| Compound | Space group | Method | Remark | Heat of formation [eV/atom] | expt. |
|---|---|---|---|---|---|
| W₃ReS₆Se₂ | P3m1, trigonal | PBE+D3(BJ) | - | -0.73 | - |
| ScZn₂Te₃Cl | P-6m2, hexagonal | optB88-vdW | - | -0.69 | - |
| Nb₂WTiO₈ | Pm, monoclinic | DFT-r2SCAN | - | -2.72 | - |
| germanium nitride (Ge₃N₄) | I-43d, cubic | SevenNet-l3i5 (machine-learned potential) | - | -0.04 | Ge3N4 (phase not stated): formation enthalpy = -15.1 kcal/mol, or -0.0935 eV/atom (298 K) |
| Sr₃MnTaO₇ | Aea2, orthorhombic | PBE+U | - | -3.10 | - |
| TiNb₃C₂N₂ | P-6m2, hexagonal | DFT-PBE | - | -0.94 | - |
| Hf₃TaSe₇Te | P3m1, trigonal | DFT-PBE | doubtful: it includes the strain energy of another functional's geometry | -1.14 | - |
| AgCuCl₂ | P4/mmm, tetragonal | AM05 | - | -0.27 | - |
| cadmium zirconate (CdZrO₃) | Pm-3m, cubic | LAK | - | -2.52 | - |
| In2GaSe3 | Immm | DFT-r2SCAN | - | -0.49 | - |
| Mg₂TiZrO₆ | P4/mcc, tetragonal | DFT-r2SCAN | doubtful: it includes the strain energy of another functional's geometry | -2.96 | - |
| SnGe₃ | R3m, rhombohedral | PET-OMAD-S (machine-learned potential) | - | 0.05 | - |
| Ta₃SbSe₁₀ | P4mm, tetragonal | r2SCAN+rVV10 | doubtful: it includes the strain energy of another functional's geometry | -0.10 | - |
| Ti₄NbN₅ | I4/m, tetragonal | vdW-DF-cx | doubtful: it includes the strain energy of another functional's geometry | -2.10 | - |
| TmFeSi₂ | Immm, orthorhombic | DFT-PBE | - | -0.58 | - |
| Ba2YTi3O8 | P4/mmm | MACE-MPA-0 (machine-learned potential) | - | -3.15 | - |
| HfSi₃C₄ | P3m1, trigonal | PET-OMAD-S (machine-learned potential) | - | -0.13 | - |
| InGaS₂ | P-6m2, hexagonal | PET-OMat-S+D3(BJ) (machine-learned potential) | - | -0.64 | - |
| PdSeS | Pca21 | DFT (LDA) | doubtful: it includes the strain energy of another functional's geometry | -0.32 | - |
| TaW₆ | Fmmm, orthorhombic | DFT-PBE | - | -0.04 | - |
| Ta₅SiC₆ | P31m, trigonal | DFT (LDA) | - | -0.29 | - |
| KZrPBr2 | P-6m2 | DFT-PBEsol | - | -1.24 | - |
| Ga₃Al₃N₅P | P3m1, trigonal | DFT (LDA) | doubtful: it includes the strain energy of another functional's geometry | -0.97 | - |
| MgZn₄O₅ | I-4m2, tetragonal | AM05 | doubtful: it includes the strain energy of another functional's geometry | -1.60 | - |
| Ag₄In₇Sb | R3m, rhombohedral | DFT-PBE | - | -0.02 | - |
| Hf₃Zr₂O₁₀ | I4/mmm, tetragonal | DFT-r2SCAN | - | -3.80 | - |
| TiHf2C2N | P3m1 | DFT-PBEsol | - | -1.32 | - |
| Cd₇S₄Se₃ | R3m, rhombohedral | LAK | doubtful: it includes the strain energy of another functional's geometry | -0.88 | - |
| MoNi | R-3m, rhombohedral | PET-OMat-S (machine-learned potential) | - | 0.19 | - |
| ScPb₂AsO₆ | P4/mmm, tetragonal | MACE-MPA-0 (machine-learned potential) | - | -1.80 | - |
| Ga₂SeS | P-6m2, hexagonal | DFT (LDA) | - | -0.66 | - |
| SbBN₂ | P-6m2, hexagonal | SevenNet-l3i5 (machine-learned potential) | doubtful: it includes the strain energy of another functional's geometry | 1.59 | - |